Simulation summary

Task: estimate the DD-PBE0 on HSE06 geometries result for N_Al in 2H-AlN (charge -3, spin 1/2, about C1 symmetry, nucleus: Al with 4 N at 1.81 to 1.90 Å, 2.33 Å from the atom with the most spin).
Answer: ²⁷Al nuclear quadrupole coupling constant (NQCC) -7.31 MHz and net spin within the atom's Voronoi cell 0.006 electrons

Q: What does PBEsol on HSE06 geometries give for C_Al in sapphire (Al2O3) (charge 0, spin 1/2, about C3 symmetry, nucleus: Al with 6 O at 1.83 to 2.12 Å, 3.17 Å from the atom with the most spin, mean of 3 alike)?
A: The ²⁷Al nuclear quadrupole coupling constant (NQCC) is 4.76 MHz and the net spin within the atom's Voronoi cell is 0.008 electrons.